GaAlPAs (I2$_{1}$2$_{1}$2$_{1}$) | DFT-PBE | energy of mixing from Al2PAs and Ga2PAs in the P-4m2 structure 3.304 meV/atom